GaSb, (110) face, 4.3 Å slab; PBEsol; conduction band minimum below the vacuum level: 3.92 eV; vs measured: electron affinity = 4.06 eV (single crystal, (110) face, photoelectric threshold minus gap)
tetragonal GeO2, (110) face, 12.7 Å slab; PBE; conduction band minimum below the vacuum level: 6.55 eV
Pb3SnSeTe3 (space group P4/mmm), (110) surface, 16.1 Å film; PBE0; conduction band minimum below the vacuum level: 3.52 eV
LiNaAsPN4 (space group I-4), (100) face, 12.4 Å slab; PBEsol; conduction band minimum below the vacuum level: 3.34 eV
ZrHfO4 (space group I4_1/a), (110) face, 3.6 Å slab; PBEsol; conduction band minimum below the vacuum level: 2.49 eV
massicot (PbO), two-dimensional structure, 1L; PBE+D3(BJ); conduction band minimum below the vacuum level: 2.03 eV
SnPb2S2Se (space group Cm), (010) face, 6.4 Å slab; r²SCAN; conduction band minimum below the vacuum level: 3.84 eV
ZnBeO2 (space group I-42d), (110) face, 4.6 Å slab; HSE06@PBE; conduction band minimum below the vacuum level: 3.25 eV
InKS2 (space group I-42d), (110) face, 10.1 Å slab; PBEsol; conduction band minimum below the vacuum level: 3.16 eV
InGaSSe (space group R3m), sheet, 1 layer; PBE0@PBE (remark: doubtful); conduction band minimum below the vacuum level: 3.86 eV
YCuOS (space group R3m), (11-20) face, 7.6 Å slab; PBEsol; conduction band minimum below the vacuum level: 2.45 eV
BiSbSeTe2, two-dimensional structure; PBE; conduction band minimum below the vacuum level: 4.51 eV